First-principles data

r2SCAN+rVV10 run on initially bare cubic TaN(100), after replacing 1.3 N per nm² by O, removal of one surface atom as TaO(g), 0.77 nm² cell (remark: not checked against measurements; a rebuilt layer, which a real surface needn't reach; an upper bound; r2SCAN+rVV10's magnetism here may be an artefact; the starting surface has a lower form) finished: lowest removal energy found among the sites, with any ligands supplied by the surface = 7.53 eV
rev-vdW-DF2 run on MoCl4 adsorbed on Mo(110) precovered with 10.7 O per nm², 1.12 nm² cell (remark: it may split as it lands; a ligand has nearly left the adsorbed molecule; the layer has a lower arrangement that the search missed) finished: minimum Mo-Mo bond length between adsorbate and surface = 2.58 Å, minimum bond length from adsorbed-species chlorine to surface molybdenum = 2.46 Å, longest intra-adsorbate Mo-Cl bond length = 2.96 Å
transition-state theory on HSE06-D3(BJ)//r2SCAN+rVV10 with a ωB97M-V cluster correction run on Si(100)-(2×1):H (one H per dimer atom), reaction Si-H* + AlMe2(OiPr) → Si-Me* + AlHMe(OiPr) (ligand's swap with surface hydrogen), A_cell = 1.18 nm² (remark: not checked against measurements) finished: lg(k/s⁻¹) for passage over the barrier from the adsorbed state at 100 °C = -4.5, lg(k/s⁻¹) for passage over the barrier from the adsorbed state at 200 °C = -1.1, lg(k/s⁻¹) for passage over the barrier from the adsorbed state at 300 °C = 1.1, lg(k/s⁻¹) for passage over the barrier from the adsorbed state at 400 °C = 2.6
LAK on r2SCAN geometries run on a-InGaZnO4 at a low density of 5.24 g/cm³, Ga atom (neighbours O at 1.85, 1.86, 1.88 and 1.91 Å; nearest metal Ga at 3.00 Å; 4.52 Å from the defect) at an O vacancy (charge +1; the missing O was bonded to 2 Ga and 1 Zn; nearest metals Ga at 1.6 Å, Ga at 1.8 Å, Zn at 2.0 Å, Zn at 3.1 Å and Ga at 3.7 Å) (remark: a learned potential made the glass; this form is never the stable one in HSE06) finished: s-channel spin population in the atom's projector augmented-wave sphere = 0.003 electrons, on-site p spin magnetisation within the PAW radius = 0.004 electrons, on-site d spin population (PAW sphere) = 0.002 electrons
RPBE//r2SCAN+rVV10 run on β-Si3N4(0001) terminated with 6.0 NH2/nm² and 6.0 NH/nm², etch step (*N)SiF3 + H2O(g) + H2O(g) → *NH + H2O(g) + SiF3(OH)(g) (H2O breaking the last Si-N back bond, with a second H2O as the proton's relay; once the site has reacted with 2 HF; the site also has a dative bond), 1.50 nm² slab cell (remark: not checked against measurements; other bonds change too; the by-product is still bonded; the reference surface relaxed to a lower form) finished: energy of the adsorbed product state with respect to the separated reactants = -0.83 eV, energy change on desorption of both gaseous products = 0.14 eV
r2SCAN meta-GGA run on InAl7N8 (space group Cm), Y on In's site, an ordered alloy finished: closest yttrium–nitrogen distance, charge state +1 = 2.13 Å, magnitude of the Y displacement from its lattice site for defect charge +1 = 0.15 Å, closest yttrium–nitrogen distance, charge state 0 = 2.14 Å, magnitude of the Y displacement from its lattice site for defect charge 0 = 0.04 Å
r2SCAN-D4/SMD//B3LYP-D4 run on aqueous cleavage of the Si-O bond of Si(OSi(OH)3)2(OH)-OSi(OH)3 (a cluster model of SiO2) by HF, associative attack at 1 molar etchant, with 3 more water molecules included explicitly (remark: this method missed its lab check) finished: effective activation Gibbs energy at 25 °C (maximum rise above the lowest preceding minimum, reactants included) = 53.1 kJ mol⁻¹, base-10 logarithm of the per-bond Eyring rate in s⁻¹ at 25 °C and an etchant concentration of 1 mol L⁻¹ = 3.5
HSE06 on r2SCAN+rVV10 geometries run on polar orthorhombic (Pca21) HfO2, (001) film at -3% biaxial strain, uniform polarization reversal with the polar and spacer layers swapping roles (remark: not checked against measurements) finished: energy barrier for polarization reversal = 83.0 meV per formula unit
transition-state theory on optB88-vdW//r2SCAN+rVV10 run on wurtzite CoO(0001) with 5.7 bridging OH per nm² (a model of cobalt's native oxide), butanethiol adsorbed, 1.40 nm² cell (remark: not checked against measurements; includes a rearrangement of the surface; this method nearly closes the oxide's gap) finished: activation energy of non-dissociative desorption at 250 °C (Arrhenius) = 1.17 eV, log10(k_des/s⁻¹) for molecular desorption at 150 °C = 3.5, log10(k_des/s⁻¹) for molecular desorption at 250 °C = 6.2, log10(k_des/s⁻¹) for molecular desorption at 350 °C = 8.0, log10(k_des/s⁻¹) for molecular desorption at 450 °C = 9.3
rev-vdW-DF2 run on the reaction Al(CH3)(Cp)* → Al(CH3)* + (Cp)* on Al/Ni-terminated NiAl(110) (remark: this method missed its lab check; the saddle is mainly another motion than the bond's breaking) finished: reaction barrier measured from the adsorbed reactant = 0.16 eV
HSE06 hybrid DFT run on wurtzite GaN, gallium antisite on the nitrogen site, charge +2, spin 1, about C3v symmetry, nucleus: N with 4 Ga at 1.91 to 1.96 Å, 3.28 Å from the atom with the most spin, mean of 6 alike finished: spin-up minus spin-down p occupation in the atom's PAW sphere = 0.050 electrons
ωB97X-D3(BJ) run on gaseous Ta(NtBu)(NMe2)3⁺, doublet, cation of: (tert-butylimido)tris(dimethylamido)tantalum finished: zero-point energy = 10.183 eV
ωB97M-V/SMD//B3LYP-D4 run on wet-etch step in which HF(aq) with HCl(aq) cleaves the Si-Si bond of Si(OH)3-SiH3 (cluster model of Si), associative mechanism, 3 additional explicit waters, preformed etchant complex at 1 mol/L (remark: this method missed its lab check) finished: ΔE_el(separated reactants → reactant complex) = -47.6 kJ mol⁻¹, electronic energy ΔE of transition state 1 (hydrogen transfer and Si–F bond formation) referenced to the free reactants = -14.2 kJ mol⁻¹, electronic energy change on forming the intermediate adduct from the isolated reactants = -29.6 kJ mol⁻¹, electronic energy of the second transition state relative to the separated reactants (Si-Si breaks and 2 H transfers) = 18.0 kJ/mol, E_elec(PC) rel. to isolated reactants = -178.1 kJ mol⁻¹
transition-state theory on optB88-vdW//r2SCAN+rVV10 run on Ru (0001), bare, reaction Ru(EtCp)(dmpd) → C14H19Ru* + H* (by C-H scission; Ru(EtCp)(dmpd) = (2,4-dimethylpentadienyl)(ethylcyclopentadienyl)ruthenium) at a full inhibitor layer of butylphosphonic acid (bound by BuPO3H2 → PC4H10O3* + ½ H2; 5.7 per nm²), less one molecule per cell,, 10 Pa gas pressure, 1.57 nm² cell (remark: not checked against measurements; a higher saddle may lie on the way; a product has no bond to the surface, and might desorb; an unconfirmed saddle; the reference layer relaxed to a lower form; with estimated vibrations) finished: log10 of the net rate per site in s⁻¹ at 150 °C, for this reaction in the absence of competing ones = -28.0, log10 of the net rate per site in s⁻¹ at 250 °C, for this reaction in the absence of competing ones = -22.9, log10 of the net rate per site in s⁻¹ at 350 °C, for this reaction in the absence of competing ones = -19.3
ωB97M-V/SMD//B3LYP-D4 run on third intermediate in the aqueous cleavage of the Si-N bond of SiF3-N(SiH3)2 (a cluster model of silicon nitride) by water (helped by H3PO4), 3 further explicit waters, etchant at 1 mol/L, associative path; at this point: adduct finished: Wiberg bond index (WBI) for the Si-N bond to the departing group = 0.45, central Si atomic charge (IAO) = 2.00 e, IAO charge q(N) of the leaving atom = -1.11 e, Wiberg bond order of the new Si–O bond = 0.70
ωB97M-V//ωB97X-D3(BJ) run on gaseous V(SH)2, name: bis(sulfanyl)vanadium finished: GS spin multiplicity = 4
transition-state theory on HSE06-D3(BJ)//r2SCAN+rVV10 run on SiOCH model surface of methylated a-SiO2 (2.8 Si-CH3/nm², 1.4 OH/nm²), methylsilane adsorbed, 10 Pa gas pressure, 1.45 nm² cell (remark: not checked against measurements; one patch of a glass that a learned potential made; the slab may have a lower form) finished: log10 of the equilibrium fractional coverage by the intact molecule at 250 °C, ignoring reactions = -6.5
transition-state theory on r2SCAN+rVV10 run on a-Al2O3 (F coverage: 7.2 nm⁻²), reaction F* + RuO4 → RuO4F* (bound by one of its O in the place of that F), 10 Pa gas pressure, 1.11 nm² cell (remark: this method missed its lab check on sticking probabilities; one patch of a glass that a learned potential made; the slab has a lower form) finished: Arrhenius activation energy of the surface reaction starting from the adsorbed state at 250 °C = 1.00 eV, log10 of the prefactor of the reaction from the adsorbed state in s⁻¹ at 250 °C = 12.1, log10 of the forward rate constant from the adsorbed state (s⁻¹) at 250 °C = 2.5, base-10 logarithm of the reverse rate coefficient in s⁻¹ at 250 °C = 10.1, base-10 logarithm of the per-site forward rate in s⁻¹ at 250 °C, assuming no reverse reaction = -1.3
HSE06 + Boltzmann transport with a constant mean free path run on Ta5B6 (space group Cmmm), relaxed using the r2SCAN functional, a the shortest axis and b the longest (remark: the same calculation in r2SCAN missed its lab check) finished: ordinary R_H at 295 K (H ∥ a, low-field limit, negative if electron-like) = -5.32 ×10⁻¹⁰ m³/C, ordinary R_H (B ∥ b, B → 0, 295 K) = -2.69 ×10⁻¹⁰ m³/C, ordinary Hall coefficient R_0 in the low-field limit (T = 295 K, H ∥ c, negative for electrons) = -0.494 ×10⁻¹⁰ m³/C, ordinary Hall effect (OHE) coefficient averaged over orientations at 295 K (weak field, negative for electrons) = -2.83 ×10⁻¹⁰ m³/C
r2SCAN meta-GGA run on polar orthorhombic (Pca21) Hf0.5Zr0.5O2 with Ce on 6.25% of the cation sites, (111) film at -3% biaxial strain, one quasi-random Hf15Zr15Ce2O64 cell, uniform polarization reversal with the polar and spacer layers swapping roles (remark: not checked against measurements) finished: energy barrier for polarization reversal = 14.6 meV per formula unit, relative energy of the reversed state (initial state = 0, dopants not redistributed) = -1.6 meV per formula unit, spontaneous polarisation along c, taken as half the switched charge = 52.5 μC/cm2
ωB97M-V//ωB97X-D3(BJ) run on gaseous SeBr2, name: selenium dibromide (remark: not checked against measurements) finished: first vertical ionization energy = 9.04 eV, IE_ad = 8.96 eV, vertical EA = 1.06 eV, adiabatic electron affinity (EA_a) = 2.45 eV, anion vertical detachment energy = 3.76 eV
r2SCAN+rVV10 with PBEsol's Born charges and ε∞ run on MgO:Ca (rock salt, 8 Ca_Mg in 16 f.u.), single stress-free SQS, space group P1, pseudocubic axes a ≤ b ≤ c, single-domain response at 0 K and constant strain (remark: this method missed its lab check; a very soft mode makes the permittivity uncertain along one axis; r2SCAN+rVV10 misses the rise in permittivity seen in real (Be,Mg)O films) finished: average static permittivity ⟨ε_s⟩ = 27.2, static dielectric constant ε_0 in the a direction = 31.9, static permittivity ε_b = 23.1, static dielectric constant along c = 26.6
HSE06 on r2SCAN geometries run on 3C-SiC (F-43m) with P on 6.25% of the Si sites (3.0×10²¹ cm⁻³), periodic array of neutral dopants, at the undoped r2SCAN lattice, no spin-orbit coupling (remark: not checked against measurements) finished: E_F − E_C (undoped host with the same number of electrons in jellium) = 1.017 eV
transition-state theory with Eckart tunneling on r2SCAN-D4//ωB97X-D3(BJ) run on protonolysis reaction Zn(CH3)2(g) + HI(g) → Zn(CH3)I(g) + CH4(g) (remark: the same calculation in ωB97M-V missed its lab check on rates) finished: log10(k_∞/cm³ molecule⁻¹ s⁻¹) at 100 °C = -14.2, log10(k_∞/cm³ molecule⁻¹ s⁻¹) at 200 °C = -13.8, log10(k_∞/cm³ molecule⁻¹ s⁻¹) at 300 °C = -13.6, log10(k_∞/cm³ molecule⁻¹ s⁻¹) at 400 °C = -13.4
LAK on r2SCAN geometries run on indium zinc oxide (amorphous, 1 In per 3 Zn), O atom (bonded to 4 Zn at 1.87 to 2.17 Å), quenched sample no. 3, free of defects (remark: such values missed their lab check; a learned potential made the glass) finished: ¹⁷O quadrupolar coupling constant C_Q = 1.85 MHz
HSE06 on r2SCAN geometries run on B-substituted 3C-SiC (F-43m) at a doping level of 3.0×10²¹ atoms/cm³ (6.25% of Si lattice positions), periodic neutral impurities, r2SCAN lattice of the undoped host, spin-orbit coupling neglected (remark: this method missed its lab check) finished: Drude effective mass for an equal density of holes in the rigid bands of the undoped host = 0.707 m_0, unscreened plasma energy of the undoped host in the rigid-band approximation at the same hole concentration = 2.43 eV
r2SCAN+rVV10 run on amorphous SiOCN with 11% H (modelled as Si40O40N18C10H14), one NO molecule, at one cell's bottleneck, in a ring of 7 Si, 2 N and 5 O atoms, centred 1.8 Å from the nearest atom of the undisturbed glass, closest contact N to O 2.40 Å, at the transition state (remark: the glass is a bond-switching model; the search can miss sites where the gas takes an electron or reacts) finished: harmonic wavenumber ν̃ of the highest-frequency guest mode in a rigid glass matrix = 1950 cm^-1, 2nd largest harmonic wavenumber of the guest species with the host immobilized = 380 cm^-1, harmonic vibrational frequency of the guest's 3rd highest mode with the glass atoms frozen = 260 cm^-1, harmonic vibrational frequency of the guest's 4th highest mode with the glass atoms frozen = 200 cm^-1, harmonic vibrational frequency of the guest's 5th highest mode with the glass atoms frozen = 170 cm^-1
r2SCAN-D4//ωB97X-D3(BJ) run on insertion reaction SiCl(CH3)3 + SiH2 → CH3Si(CH3)2SiH2Cl in the gas phase finished: molar reaction enthalpy Δ_rH at T = 298 K = -221.8 kJ mol⁻¹
harmonic transition-state theory on rev-vdW-DF2 run on the reaction SiCl2CH3* → CH3* + SiCl2* on Si-terminated tetragonal WSi2(112) (remark: this method missed its lab check on barriers; only an estimate, as no saddle converged) finished: base-10 logarithm of the forward reaction rate constant in s⁻¹ at 200 °C = 1.9, base-10 logarithm of the forward reaction rate constant in s⁻¹ at 300 °C = 3.7, base-10 logarithm of the forward reaction rate constant in s⁻¹ at 400 °C = 5.0, lg(k_rev/s⁻¹) at 300 °C, site-normalised, unit coverages = 1.8
DD-r2SCAN run on diamond-cubic Ge (space group Fd-3m), substitutional copper, lowest-energy configuration for each charge state (remark: the spin is unsure) finished: lowest principal elastic dipole moment at charge -1 and E_F = E_v (positive sign: defect expands the lattice) = -9.2 eV, intermediate principal double-force moment of the defect (elastic dipole, positive = expansive), charge -1, Fermi level at the top of the valence band = 1.6 eV, maximum principal elastic dipole, charge -1, E_F − E_VBM = 0 (positive for expansion) = 1.6 eV
r2SCAN with semicore states run on amorphous phase of In-Ga-Zn-O with 1:1:2 cation stoichiometry, O atom (bonded to 3 In at 2.06 to 2.13 Å), quenched sample no. 1, free of defects (remark: such values missed their lab check; a learned potential made the glass) finished: ¹⁷O quadrupolar coupling constant C_Q = 4.23 MHz
PBE0-D3(BJ)//ωB97X-D3(BJ) run on intermediate complex on the reactant side of the transition state for the gas-phase insertion Al(CH3)2Cl + SiF2 → Al(SiClF2)(CH3)2, singlet spin state (remark: not checked against measurements) finished: enthalpy relative to the separated reactants at 298 K = -82.2 kJ mol⁻¹